Calculations on LaMo6Se4S4 (space group P1) with r2SCAN+rVV10 yield a compression modulus of 86 GPa.
With r²SCAN, we obtain for LaFe2Si2 (space group I4/mmm) a compression modulus of 100 GPa.
Calculations on BiIn4Se3 (space group I4/mmm) with r2SCAN+rVV10 yield a compression modulus of 58 GPa.
With r²SCAN, we obtain for LaHSiO3 (space group P-62c) a compression modulus of 106 GPa.
With r²SCAN, we obtain for ZrNb3C4 (space group R-3m) a compression modulus of 291 GPa.
Calculations on Ru2Si3 (space group Pbcn) with r²SCAN yield a compression modulus of 217 GPa.
With r²SCAN, we obtain for Mn2NbS6 (space group C2/m) a compression modulus of 27 GPa.
Calculations on La3Al4Si6 (space group P-3m1) with r²SCAN yield a compression modulus of 78 GPa.
With r²SCAN, we obtain for Mn4FeC2 (space group C2) a compression modulus of 130 GPa.
With r2SCAN+rVV10, we obtain for MgHgTe2 (space group P-4m2) a compression modulus of 41 GPa.
With r²SCAN, we obtain for Cu2HgO4 (space group P-1) a compression modulus of 57 GPa.
With r2SCAN+rVV10, we obtain for 2H-AgInO2 (space group P63/mmc) a compression modulus of 132 GPa.
Calculations on Li4AlSbO6 (space group C2) with r²SCAN yield a compression modulus of 114 GPa.
With r²SCAN, we obtain for Ca3Ni4B4N3 (space group I4/mmm) a compression modulus of 152 GPa.
With r²SCAN, we obtain for Cu3NbTe2S2 (space group Cmm2) a compression modulus of 40 GPa.
With r2SCAN+D4, we obtain for HoSeBr (space group Pmmn) a compression modulus of 24 GPa.